Relaxed structures from a DFT study of interstitial F at the coincidence interface of Al-terminated θ-CuAl2(001) with Ta-terminated WC-type TaN(0001)

They can include metastable forms and reference structures, such as a clean host or a free molecule. Learned potentials proposed many of the starting structures, and made any amorphous part.

A slab (Al62Cu31FN45Ta60), relaxed in r2SCAN with the first 48 atoms held:
199
Lattice="6.0007 6.0007 0 -12.0015 6.0007 0 0 0 35.52" pbc="T T F"
N 1.68 2.054 13.746
N -9.531 5.256 13.701
N -1.928 5.659 13.749
N 5.671 6.046 13.747
N -4.745 6.469 13.737
N -7.523 7.259 13.728
N -5.535 9.249 13.729
N -1.137 2.862 13.8
N -3.934 3.651 13.75
N 3.668 4.057 13.757
N -6.737 4.447 13.77
N 0.883 4.844 13.791
N 2.879 6.842 13.792
N 0.071 7.654 13.776
N -2.721 8.462 13.771
Ta -2.366 4.076 15.233
Ta -5.137 4.861 15.187
Ta -7.973 5.676 15.172
Ta -0.339 6.023 15.22
Ta -10.721 6.429 15.155
Ta -3.154 6.846 15.186
Ta 1.687 8.048 15.224
Ta -8.712 8.436 15.191
Ta -3.969 9.682 15.174
Ta -6.727 10.421 15.196
Ta -1.525 1.22 15.271
Ta 0.488 3.234 15.269
Ta 2.478 5.23 15.32
Ta -5.948 7.657 15.251
Ta -1.124 8.832 15.311
Cu -6.841 4.748 17.242
Cu -3.059 8.53 17.239
Cu -9.945 7.494 17.337
Cu -5.804 11.642 17.342
Cu -2.603 2.602 17.419
Cu -0.912 4.29 17.423
Al -4.739 3.614 17.632
Al -9.335 5.018 17.601
Al -1.927 6.425 17.613
Al -4.758 6.456 17.589
Al 0.818 6.852 17.598
Al -8.035 9.699 17.561
Al -7.471 7.071 17.698
Al -5.394 9.16 17.7
Al -0.283 1.967 17.804
Al 1.44 4.119 17.8
Al 3.557 6.237 17.795
Al -1.16 8.836 18.72
Ta -1.534 1.257 6.514
Ta 0.467 3.257 6.513
Ta -2.331 4.054 6.514
Ta -5.13 4.853 6.507
Ta 2.467 5.257 6.514
Ta -7.932 5.655 6.5
Ta -0.331 6.055 6.515
Ta -10.735 6.457 6.503
Ta -3.13 6.854 6.507
Ta -5.932 7.655 6.5
Ta 1.67 8.055 6.515
Ta -8.734 8.458 6.504
Ta -1.129 8.854 6.508
Ta -3.931 9.655 6.5
Ta -6.734 10.458 6.504
N 1.665 2.059 7.98
N -1.133 2.856 7.99
N -3.932 3.654 7.987
N 3.666 4.059 7.981
N -6.732 4.454 7.979
N 0.868 4.857 7.99
N -9.534 5.257 7.973
N -1.931 5.655 7.987
N 5.665 6.059 7.98
N -4.732 6.455 7.978
N 2.868 6.856 7.99
N -7.534 7.257 7.973
N 0.069 7.655 7.988
N -2.731 8.455 7.979
N -5.534 9.258 7.974
Ta -1.528 1.251 9.416
Ta 0.472 3.252 9.416
Ta -2.326 4.05 9.414
Ta -5.126 4.849 9.405
Ta 2.473 5.251 9.417
Ta -7.927 5.65 9.396
Ta -0.326 6.05 9.416
Ta -10.729 6.452 9.399
Ta -3.125 6.85 9.405
Ta -5.927 7.651 9.397
Ta 1.674 8.05 9.416
Ta -8.729 8.452 9.401
Ta -1.125 8.849 9.409
Ta -3.926 9.65 9.396
Ta -6.729 10.452 9.401
N -9.531 5.253 10.847
N 1.668 2.058 10.859
N -1.13 2.853 10.879
N -3.93 3.651 10.87
N 3.667 4.057 10.863
N -6.73 4.449 10.861
N 0.871 4.853 10.88
N -1.928 5.653 10.87
N 5.666 6.056 10.86
N -4.731 6.454 10.858
N 2.871 6.853 10.88
N -7.53 7.255 10.851
N 0.07 7.653 10.875
N -2.726 8.454 10.862
N -5.531 9.254 10.851
Ta -1.529 1.252 12.337
Ta 0.471 3.251 12.336
Ta -2.327 4.05 12.325
Ta -5.129 4.849 12.31
Ta 2.473 5.251 12.34
Ta -7.926 5.649 12.295
Ta -0.324 6.051 12.329
Ta -10.73 6.453 12.293
Ta -3.126 6.852 12.31
Ta -5.928 7.652 12.303
Ta 1.673 8.048 12.33
Ta -8.728 8.453 12.305
Ta -1.126 8.85 12.333
Ta -3.925 9.65 12.295
Ta -6.73 10.452 12.306
Cu -3.778 1.976 19.343
Cu -9.145 8.396 19.32
Cu -6.728 10.836 19.298
Cu -0.327 5.446 19.376
Cu -6.332 5.256 19.452
Cu -3.544 8.005 19.462
Al -2.292 3.953 19.865
Al -10.617 6.296 19.884
Al -1.5 1.154 20.363
Al 0.528 3.18 20.398
Al -5.463 9.148 20.635
Al -2.676 10.328 20.625
Al -5.528 3.134 20.725
Al 3.389 4.301 20.68
Al -4.255 5.965 20.671
Al 1.537 6.133 20.74
Al -7.387 7.201 20.663
Al -1.463 7.208 20.776
Cu -9.507 8.096 21.641
Cu -6.413 11.229 21.616
Cu -3.446 2.213 21.709
Cu -0.528 5.139 21.766
Cu -6.502 5.167 21.831
Cu -3.506 8.159 21.861
Al 0.432 1.268 22.751
Al -4.382 4.246 22.846
Al -7.444 9.163 22.845
Al -1.451 3.167 22.941
Al 1.546 4.182 22.895
Al 3.481 6.163 22.865
Al -8.564 6.065 22.956
Al -2.526 6.12 23.026
Al -5.555 7.228 23.007
Al 0.453 7.183 23.025
Al -1.494 9.1 22.994
Al -4.494 10.15 23.062
Cu -6.53 11.238 24.029
Cu -3.523 2.251 24.103
Cu -9.464 8.169 24.052
Cu -6.38 5.067 24.217
Cu -0.436 5.156 24.271
Cu -3.553 8.158 24.359
Cu -5.971 8.973 24.913
Al -10.499 6.199 25.048
Al -1.448 1.206 25.193
Al 0.593 3.051 25.216
Al -8.529 4.271 25.302
Al 1.702 6.007 25.291
Al -7.572 7.04 25.31
Al 3.585 4.083 25.353
Al -4.223 4.444 25.514
Al -0.127 8.514 25.478
Cu -1.914 3.672 25.574
Al -2.148 6.532 25.625
Al -4.936 6.996 26.174
Cu -3.643 2.084 26.469
Cu -6.245 11.155 26.527
Cu -6.414 5.034 26.604
Cu -9.437 7.973 26.652
Cu -4.33 9.321 26.79
Al -0.346 4.907 27.003
Al -6.862 8.957 27.371
Al 0.172 1.554 27.454
Al 3.737 6.005 27.502
Al -10.054 5.604 27.625
Al -2.93 5.233 27.909
Al 2.003 3.919 28.022
Al -1.144 7.333 28.031
Al -2.07 9.85 27.99
Al -1.974 2.833 28.123
Al -5.117 3.312 28.083
Al -7.737 6.645 28.139
Al 1.325 6.611 28.094
Al -3.719 7.732 28.567
Al -5.444 5.754 28.956
F 2.027 3.498 29.643

A slab (Al62Cu31FN45Ta60), relaxed in r2SCAN with the first 48 atoms held:
199
Lattice="6.0007 6.0007 0 -12.0015 6.0007 0 0 0 35.52" pbc="T T F"
N 1.68 2.054 13.746
N -9.531 5.256 13.701
N -1.928 5.659 13.749
N 5.671 6.046 13.747
N -4.745 6.469 13.737
N -7.523 7.259 13.728
N -5.535 9.249 13.729
N -1.137 2.862 13.8
N -3.934 3.651 13.75
N 3.668 4.057 13.757
N -6.737 4.447 13.77
N 0.883 4.844 13.791
N 2.879 6.842 13.792
N 0.071 7.654 13.776
N -2.721 8.462 13.771
Ta -2.366 4.076 15.233
Ta -5.137 4.861 15.187
Ta -7.973 5.676 15.172
Ta -0.339 6.023 15.22
Ta -10.721 6.429 15.155
Ta -3.154 6.846 15.186
Ta 1.687 8.048 15.224
Ta -8.712 8.436 15.191
Ta -3.969 9.682 15.174
Ta -6.727 10.421 15.196
Ta -1.525 1.22 15.271
Ta 0.488 3.234 15.269
Ta 2.478 5.23 15.32
Ta -5.948 7.657 15.251
Ta -1.124 8.832 15.311
Cu -6.841 4.748 17.242
Cu -3.059 8.53 17.239
Cu -9.945 7.494 17.337
Cu -5.804 11.642 17.342
Cu -2.603 2.602 17.419
Cu -0.912 4.29 17.423
Al -4.739 3.614 17.632
Al -9.335 5.018 17.601
Al -1.927 6.425 17.613
Al -4.758 6.456 17.589
Al 0.818 6.852 17.598
Al -8.035 9.699 17.561
Al -7.471 7.071 17.698
Al -5.394 9.16 17.7
Al -0.283 1.967 17.804
Al 1.44 4.119 17.8
Al 3.557 6.237 17.795
Al -1.16 8.836 18.72
Ta -1.534 1.257 6.514
Ta 0.467 3.257 6.514
Ta -2.331 4.054 6.514
Ta -5.13 4.853 6.507
Ta 2.467 5.257 6.514
Ta -7.932 5.655 6.5
Ta -0.331 6.055 6.515
Ta -10.735 6.458 6.503
Ta -3.13 6.854 6.507
Ta -5.932 7.655 6.5
Ta 1.669 8.055 6.515
Ta -8.734 8.458 6.504
Ta -1.129 8.854 6.508
Ta -3.931 9.655 6.5
Ta -6.734 10.458 6.504
N 1.665 2.059 7.98
N -1.133 2.856 7.99
N -3.932 3.654 7.987
N 3.665 4.059 7.981
N -6.732 4.454 7.979
N 0.868 4.856 7.99
N -9.534 5.257 7.973
N -1.931 5.655 7.987
N 5.665 6.059 7.98
N -4.732 6.455 7.978
N 2.867 6.856 7.99
N -7.534 7.258 7.973
N 0.069 7.655 7.988
N -2.731 8.455 7.979
N -5.534 9.258 7.974
Ta -1.528 1.251 9.416
Ta 0.472 3.252 9.416
Ta -2.326 4.05 9.415
Ta -5.126 4.849 9.405
Ta 2.473 5.252 9.417
Ta -7.927 5.65 9.396
Ta -0.326 6.05 9.416
Ta -10.729 6.452 9.399
Ta -3.126 6.85 9.405
Ta -5.927 7.651 9.397
Ta 1.674 8.05 9.416
Ta -8.729 8.453 9.401
Ta -1.125 8.849 9.409
Ta -3.926 9.65 9.396
Ta -6.729 10.452 9.402
N -9.531 5.253 10.847
N 1.668 2.058 10.859
N -1.13 2.853 10.879
N -3.93 3.651 10.87
N 3.667 4.057 10.863
N -6.73 4.449 10.861
N 0.871 4.853 10.88
N -1.928 5.653 10.87
N 5.666 6.056 10.86
N -4.731 6.454 10.858
N 2.871 6.853 10.88
N -7.53 7.255 10.851
N 0.07 7.653 10.875
N -2.726 8.454 10.862
N -5.532 9.254 10.851
Ta -1.529 1.252 12.337
Ta 0.471 3.251 12.337
Ta -2.327 4.05 12.325
Ta -5.129 4.849 12.311
Ta 2.473 5.251 12.34
Ta -7.926 5.649 12.295
Ta -0.324 6.051 12.329
Ta -10.731 6.453 12.293
Ta -3.126 6.853 12.31
Ta -5.928 7.652 12.303
Ta 1.673 8.048 12.33
Ta -8.728 8.454 12.305
Ta -1.126 8.85 12.333
Ta -3.925 9.65 12.295
Ta -6.73 10.452 12.306
Cu -9.137 8.401 19.304
Cu -6.733 10.847 19.307
Cu -3.767 1.968 19.363
Cu -6.305 5.244 19.449
Cu -0.322 5.453 19.37
Cu -3.555 7.976 19.451
Al -2.283 3.947 19.875
Al -10.629 6.302 19.862
Al -1.508 1.154 20.385
Al 0.528 3.182 20.38
Al -7.391 7.197 20.641
Al -5.47 9.14 20.629
Al -2.697 10.317 20.583
Al -5.518 3.125 20.74
Al 3.374 4.303 20.676
Al -4.244 5.931 20.686
Al 1.517 6.136 20.773
Al -1.466 7.208 20.767
Cu -9.525 8.081 21.606
Cu -6.438 11.212 21.638
Cu -3.472 2.172 21.763
Cu -0.55 5.136 21.753
Cu -6.506 5.171 21.814
Cu -3.521 8.146 21.848
Al 0.418 1.257 22.724
Al -7.451 9.136 22.822
Al -1.493 3.144 22.924
Al -4.383 4.203 22.898
Al 1.528 4.182 22.872
Al -8.617 6.051 22.906
Al 3.467 6.143 22.921
Al -1.539 9.141 22.915
Al -2.541 6.118 23
Al -5.544 7.22 23.006
Al 0.41 7.21 23.074
Al -4.528 10.115 23.076
Cu -9.489 8.155 24.012
Cu -6.545 11.242 24.06
Cu -3.529 2.15 24.198
Cu -6.425 5.084 24.186
Cu -0.515 5.154 24.235
Cu -3.506 8.116 24.402
Cu -5.988 8.953 24.907
Al 0.464 3.002 25.054
Al -10.591 6.286 25.092
Al 3.581 4.085 25.237
Al -7.62 7.022 25.237
Al 1.618 5.987 25.317
Al -2.727 10.338 25.261
Al -1.504 1.123 25.398
Al -0.75 8.435 25.438
Cu -2.063 3.679 25.51
Al -4.484 4.113 25.564
Al -2.425 6.242 25.695
Al -5.08 6.853 26.047
Cu -6.591 4.927 26.549
Cu -6.279 11.13 26.58
Cu -3.5 1.999 26.702
Cu -9.303 7.897 26.713
Al -0.438 4.76 26.928
Cu -4.467 9.174 26.856
Al 0.375 1.714 27.407
Al -6.992 8.947 27.375
Al 2.042 4.037 27.463
Al -10.05 5.507 27.589
Al 3.838 5.949 27.848
Al -5.438 3.05 27.947
Al -3.058 4.711 27.911
Al -2.193 9.611 27.895
Al 1.199 6.454 28.014
Al -7.716 6.532 28.138
Al -1.294 7.05 28.079
Al -3.831 7.377 28.419
Al -1.769 2.568 28.451
Al -5.535 5.444 28.928
F 4.003 6.949 29.41

A slab (Al62Cu31FN45Ta60), relaxed in r2SCAN with the first 48 atoms held:
199
Lattice="6.0007 6.0007 0 -12.0015 6.0007 0 0 0 35.52" pbc="T T F"
N 1.68 2.054 13.746
N -9.531 5.256 13.701
N -1.928 5.659 13.749
N 5.671 6.046 13.747
N -4.745 6.469 13.737
N -7.523 7.259 13.728
N -5.535 9.249 13.729
N -1.137 2.862 13.8
N -3.934 3.651 13.75
N 3.668 4.057 13.757
N -6.737 4.447 13.77
N 0.883 4.844 13.791
N 2.879 6.842 13.792
N 0.071 7.654 13.776
N -2.721 8.462 13.771
Ta -2.366 4.076 15.233
Ta -5.137 4.861 15.187
Ta -7.973 5.676 15.172
Ta -0.339 6.023 15.22
Ta -10.721 6.429 15.155
Ta -3.154 6.846 15.186
Ta 1.687 8.048 15.224
Ta -8.712 8.436 15.191
Ta -3.969 9.682 15.174
Ta -6.727 10.421 15.196
Ta -1.525 1.22 15.271
Ta 0.488 3.234 15.269
Ta 2.478 5.23 15.32
Ta -5.948 7.657 15.251
Ta -1.124 8.832 15.311
Cu -6.841 4.748 17.242
Cu -3.059 8.53 17.239
Cu -9.945 7.494 17.337
Cu -5.804 11.642 17.342
Cu -2.603 2.602 17.419
Cu -0.912 4.29 17.423
Al -4.739 3.614 17.632
Al -9.335 5.018 17.601
Al -1.927 6.425 17.613
Al -4.758 6.456 17.589
Al 0.818 6.852 17.598
Al -8.035 9.699 17.561
Al -7.471 7.071 17.698
Al -5.394 9.16 17.7
Al -0.283 1.967 17.804
Al 1.44 4.119 17.8
Al 3.557 6.237 17.795
Al -1.16 8.836 18.72
Ta -1.534 1.257 6.514
Ta 0.467 3.257 6.514
Ta -2.331 4.054 6.514
Ta -5.13 4.853 6.507
Ta 2.467 5.257 6.514
Ta -7.932 5.655 6.5
Ta -0.331 6.055 6.515
Ta -10.735 6.458 6.503
Ta -3.13 6.854 6.507
Ta -5.932 7.655 6.5
Ta 1.669 8.055 6.515
Ta -8.734 8.458 6.504
Ta -1.129 8.854 6.508
Ta -3.931 9.655 6.5
Ta -6.734 10.458 6.504
N 1.665 2.059 7.98
N -1.133 2.856 7.99
N -3.932 3.654 7.987
N 3.665 4.059 7.981
N -6.732 4.454 7.979
N 0.868 4.856 7.99
N -9.534 5.257 7.973
N -1.931 5.655 7.987
N 5.665 6.059 7.98
N -4.732 6.455 7.978
N 2.868 6.856 7.99
N -7.534 7.258 7.973
N 0.069 7.655 7.988
N -2.731 8.455 7.979
N -5.534 9.258 7.974
Ta -1.528 1.251 9.416
Ta 0.472 3.252 9.416
Ta -2.326 4.05 9.415
Ta -5.126 4.849 9.405
Ta 2.473 5.251 9.417
Ta -7.927 5.65 9.396
Ta -0.326 6.05 9.416
Ta -10.729 6.452 9.399
Ta -3.125 6.85 9.405
Ta -5.927 7.651 9.397
Ta 1.674 8.05 9.416
Ta -8.729 8.452 9.401
Ta -1.125 8.849 9.409
Ta -3.926 9.65 9.396
Ta -6.729 10.452 9.401
N -9.531 5.253 10.846
N 1.668 2.058 10.859
N -1.13 2.853 10.879
N -3.93 3.651 10.87
N 3.667 4.057 10.863
N -6.73 4.449 10.861
N 0.871 4.853 10.88
N -1.928 5.653 10.87
N 5.666 6.056 10.86
N -4.731 6.454 10.858
N 2.871 6.853 10.88
N -7.53 7.255 10.851
N 0.07 7.653 10.875
N -2.726 8.454 10.862
N -5.531 9.254 10.851
Ta -1.529 1.252 12.337
Ta 0.471 3.251 12.337
Ta -2.327 4.05 12.325
Ta -5.129 4.849 12.31
Ta 2.473 5.251 12.34
Ta -7.926 5.649 12.295
Ta -0.324 6.051 12.329
Ta -10.73 6.453 12.293
Ta -3.126 6.852 12.31
Ta -5.928 7.652 12.303
Ta 1.673 8.048 12.33
Ta -8.728 8.453 12.305
Ta -1.126 8.85 12.333
Ta -3.925 9.65 12.295
Ta -6.73 10.452 12.306
Cu -3.775 1.961 19.34
Cu -9.138 8.396 19.318
Cu -6.729 10.837 19.304
Cu -6.312 5.252 19.444
Cu -0.335 5.443 19.376
Cu -3.535 8.002 19.466
Al -2.282 3.938 19.87
Al -10.611 6.297 19.883
Al -1.492 1.145 20.36
Al 0.534 3.177 20.407
Al -5.452 9.155 20.636
Al -2.675 10.329 20.62
Al -5.525 3.114 20.721
Al 3.386 4.301 20.687
Al -4.245 5.966 20.675
Al 1.524 6.123 20.744
Al -7.374 7.206 20.655
Al -1.472 7.199 20.781
Cu -9.49 8.098 21.64
Cu -6.42 11.226 21.628
Cu -3.432 2.199 21.697
Cu -0.556 5.131 21.769
Cu -6.497 5.165 21.81
Cu -3.502 8.151 21.873
Al 0.457 1.267 22.738
Al -4.372 4.235 22.816
Al -7.43 9.164 22.85
Al 1.531 4.184 22.894
Al -8.561 6.069 22.942
Al 3.482 6.15 22.876
Al -1.431 3.138 22.957
Al -5.553 7.222 23.001
Al 0.443 7.169 23.017
Al -1.485 9.098 22.977
Al -2.545 6.128 23.088
Al -4.484 10.165 23.055
Cu -6.512 11.267 24.032
Cu -3.492 2.228 24.065
Cu -9.438 8.185 24.065
Cu -6.377 5.05 24.186
Cu -0.493 5.153 24.287
Cu -3.56 8.172 24.366
Cu -5.947 8.971 24.922
Al -10.47 6.227 25.052
Al 0.536 2.999 25.155
Al -8.528 4.273 25.284
Al 1.715 5.94 25.251
Al -7.549 7.028 25.286
Al -1.562 1.076 25.401
Al 3.702 4.059 25.392
Al -4.169 4.48 25.447
Al -0.143 8.577 25.443
Cu -1.9 3.57 25.674
Al -2.164 6.619 25.735
Al -4.971 6.98 26.162
Cu -3.777 2.113 26.358
Cu -6.179 11.12 26.459
Cu -6.37 5.008 26.575
Cu -9.349 7.877 26.725
Cu -4.3 9.248 26.822
Al -0.319 4.967 26.905
Al 0.245 1.577 27.484
Al 1.97 4.018 27.451
Al -9.989 5.537 27.612
Al -6.821 9.025 27.64
Al -2.805 4.982 27.92
Al -1.981 9.714 27.908
Al -5.106 3.228 28.092
Al 4.135 5.645 28.11
Al -7.635 6.578 28.096
Al 1.63 6.567 28.098
Al -2.151 2.418 28.199
Al -0.968 7.197 28.19
Al -3.554 7.542 28.449
Al -5.342 5.681 28.911
F -7.289 10.206 29.101

A slab (Al62Cu31FN45Ta60), relaxed in r2SCAN with the first 48 atoms held:
199
Lattice="6.0007 6.0007 0 -12.0015 6.0007 0 0 0 35.52" pbc="T T F"
N 1.68 2.054 13.746
N -9.531 5.256 13.701
N -1.928 5.659 13.749
N 5.671 6.046 13.747
N -4.745 6.469 13.737
N -7.523 7.259 13.728
N -5.535 9.249 13.729
N -1.137 2.862 13.8
N -3.934 3.651 13.75
N 3.668 4.057 13.757
N -6.737 4.447 13.77
N 0.883 4.844 13.791
N 2.879 6.842 13.792
N 0.071 7.654 13.776
N -2.721 8.462 13.771
Ta -2.366 4.076 15.233
Ta -5.137 4.861 15.187
Ta -7.973 5.676 15.172
Ta -0.339 6.023 15.22
Ta -10.721 6.429 15.155
Ta -3.154 6.846 15.186
Ta 1.687 8.048 15.224
Ta -8.712 8.436 15.191
Ta -3.969 9.682 15.174
Ta -6.727 10.421 15.196
Ta -1.525 1.22 15.271
Ta 0.488 3.234 15.269
Ta 2.478 5.23 15.32
Ta -5.948 7.657 15.251
Ta -1.124 8.832 15.311
Cu -6.841 4.748 17.242
Cu -3.059 8.53 17.239
Cu -9.945 7.494 17.337
Cu -5.804 11.642 17.342
Cu -2.603 2.602 17.419
Cu -0.912 4.29 17.423
Al -4.739 3.614 17.632
Al -9.335 5.018 17.601
Al -1.927 6.425 17.613
Al -4.758 6.456 17.589
Al 0.818 6.852 17.598
Al -8.035 9.699 17.561
Al -7.471 7.071 17.698
Al -5.394 9.16 17.7
Al -0.283 1.967 17.804
Al 1.44 4.119 17.8
Al 3.557 6.237 17.795
Al -1.16 8.836 18.72
Ta -1.534 1.257 6.514
Ta 0.467 3.257 6.513
Ta -2.331 4.054 6.514
Ta -5.13 4.853 6.507
Ta 2.467 5.257 6.514
Ta -7.932 5.655 6.5
Ta -0.331 6.055 6.515
Ta -10.735 6.457 6.503
Ta -3.13 6.854 6.507
Ta -5.932 7.655 6.5
Ta 1.669 8.055 6.515
Ta -8.734 8.458 6.504
Ta -1.129 8.854 6.508
Ta -3.931 9.655 6.5
Ta -6.734 10.458 6.504
N 1.665 2.059 7.98
N -1.133 2.856 7.99
N -3.932 3.654 7.987
N 3.665 4.059 7.981
N -6.732 4.454 7.979
N 0.868 4.856 7.99
N -9.534 5.257 7.973
N -1.931 5.655 7.987
N 5.665 6.059 7.98
N -4.732 6.455 7.978
N 2.868 6.856 7.99
N -7.534 7.258 7.973
N 0.069 7.655 7.988
N -2.731 8.455 7.979
N -5.534 9.258 7.974
Ta -1.528 1.251 9.416
Ta 0.472 3.252 9.416
Ta -2.326 4.05 9.415
Ta -5.126 4.849 9.405
Ta 2.473 5.251 9.417
Ta -7.927 5.65 9.396
Ta -0.326 6.05 9.416
Ta -10.729 6.452 9.399
Ta -3.126 6.85 9.405
Ta -5.927 7.651 9.397
Ta 1.674 8.05 9.416
Ta -8.729 8.452 9.401
Ta -1.125 8.849 9.409
Ta -3.926 9.65 9.396
Ta -6.729 10.452 9.401
N -9.531 5.253 10.846
N 1.668 2.058 10.859
N -1.13 2.853 10.879
N -3.93 3.651 10.87
N 3.667 4.057 10.863
N -6.73 4.449 10.861
N 0.871 4.853 10.88
N -1.928 5.653 10.87
N 5.666 6.056 10.86
N -4.731 6.454 10.858
N 2.871 6.853 10.88
N -7.53 7.255 10.851
N 0.07 7.653 10.875
N -2.726 8.454 10.861
N -5.532 9.254 10.851
Ta -1.529 1.252 12.337
Ta 0.471 3.251 12.337
Ta -2.327 4.05 12.325
Ta -5.129 4.849 12.311
Ta 2.473 5.251 12.34
Ta -7.926 5.649 12.295
Ta -0.324 6.051 12.329
Ta -10.73 6.453 12.293
Ta -3.126 6.853 12.31
Ta -5.928 7.652 12.303
Ta 1.673 8.048 12.33
Ta -8.728 8.453 12.305
Ta -1.126 8.85 12.333
Ta -3.925 9.65 12.295
Ta -6.73 10.452 12.306
Cu -3.769 1.951 19.341
Cu -9.151 8.402 19.319
Cu -6.73 10.842 19.306
Cu -6.291 5.275 19.43
Cu -0.339 5.452 19.384
Cu -3.53 8.025 19.473
Al -2.292 3.938 19.845
Al -10.62 6.304 19.889
Al -1.49 1.153 20.37
Al 0.531 3.19 20.407
Al -8.656 4.351 20.609
Al -7.38 7.217 20.638
Al -5.459 9.163 20.639
Al -5.497 3.149 20.701
Al 3.394 4.295 20.694
Al -4.21 5.963 20.666
Al 1.535 6.119 20.747
Al -1.452 7.224 20.793
Cu -9.5 8.092 21.642
Cu -6.422 11.233 21.635
Cu -3.429 2.201 21.706
Cu -0.545 5.149 21.784
Cu -6.459 5.193 21.788
Cu -3.486 8.18 21.873
Al 0.444 1.262 22.777
Al -4.351 4.234 22.84
Al 1.539 4.191 22.894
Al -8.541 6.08 22.928
Al 3.487 6.148 22.882
Al -7.446 9.174 22.875
Al -1.444 3.165 22.957
Al 0.462 7.178 23.021
Al -5.528 7.264 22.987
Al -1.443 9.135 22.95
Al -4.474 10.205 23.015
Al -2.549 6.15 23.095
Cu -3.517 2.227 24.099
Cu -9.479 8.166 24.052
Cu -6.515 11.251 24.073
Cu -6.303 5.115 24.151
Cu -0.488 5.206 24.299
Cu -3.532 8.25 24.347
Cu -5.906 9.043 24.919
Al -10.448 6.109 25.078
Al -1.46 1.156 25.233
Al 0.555 3.071 25.156
Al -8.319 4.318 25.245
Al -7.483 7.147 25.225
Al 1.7 5.972 25.301
Al 3.71 4.026 25.442
Al 0.061 8.676 25.38
Al -4.047 4.648 25.483
Cu -1.863 3.564 25.561
Al -2.042 6.806 25.669
Al -4.859 7.194 26.293
Cu -3.65 2.085 26.461
Cu -6.283 5.193 26.525
Cu -9.513 7.95 26.576
Cu -4.134 9.556 26.586
Cu -6.237 11.21 26.649
Al -0.477 4.999 26.98
Al 0.112 1.76 27.506
Al 1.95 4.101 27.508
Al -10.026 5.758 27.721
Al 3.782 6.122 27.651
Al -7.64 6.984 27.934
Al -5.045 3.425 28.004
Al -7.896 4.145 28.035
Al -2.988 5.559 28.04
Al -6.21 9.195 28.008
Al -2.123 3.046 28.124
Al 1.292 6.645 28.119
Al -1.131 7.544 28.148
Al -3.707 8.094 28.631
Al -5.535 5.815 28.942
F -5.025 9.016 29.515
